Calculated properties

DD-RSH-CAM predicts that P on La's site in cubic La2O3 (space group Ia-3) (on the 8a site with 6 O neighbours at a mean 2.45 Å) (remark: a further charge may be stable) has a highest stable charge of 2 e and a lowest stable charge of 0.00 e.

r2SCAN with HSE06 band edges predicts that Nb substituting for Ga (Nb$_{\mathrm{Ga}}$) in luzonite-type Ga$_{0.75}$Al$_{0.25}$As (ordered phase of the alloy) (remark: a charge may not be stable) has a highest stable charge of 2 e.

HSE06 gives Ca substituting for Ge (Ca$_{\mathrm{Ge}}$) in rutile GeO$_2$ (space group P4$_2$/mnm, No. 136) (remark: a further charge may be stable) a highest stable charge of 0.00 e and a lowest stable charge of -2 e.

HSE06 predicts that interstitial K in FeSi-type RuSi (space group P213) (remark: the carriers may be the host's own; a lower state may be missing; the guest may have taken a host atom's site; a further charge may be stable; this method missed its lab check) has a highest stable charge of 1 e and a lowest stable charge of 0.00 e.